Computed values

r2SCAN gives GaAuBaGe2 (space group #119) a mean Bader basin volume (Ba) of 25.6 Å³, a mean Bader basin volume (Au) of 25.3 Å³, a mean Bader basin volume (Ga) of 19.1 Å³ and a mean Bader basin volume (Ge) of 21.9 Å³.
r2SCAN predicts that Nb6W (space group R-3) has a nearest neighbours (Nb–W) of 2.81 Å.
r2SCAN+rVV10 shifted to the HSE06 gap predicts that IrRhCl6 (space group #5) has an onset of direct absorption at 1 per μm of 2.87 eV, a calculated onset above band gap of 0.12 eV, an onset of direct absorption at 10 per μm of 3.02 eV, a direct absorption at 589 nm of 0.00 per μm and an efficiency of an ideal solar cell 0.5 μm thick by direct absorption of 5.9 %.
r2SCAN gives La2Pd4InGe3 (space group P-4m2) an electrons per atom (filled shells, La 5d) of 2.0, a band centre from the Fermi level (filled shells, La 5d) of -2.40 eV, an electrons per atom (filled shells, La 4f) of 0.2, a band centre from the Fermi level (filled shells, La 4f) of -1.95 eV, an electrons per atom (filled shells, Pd 4d) of 9.2 and a band centre from the Fermi level (filled shells, Pd 4d) of -3.49 eV.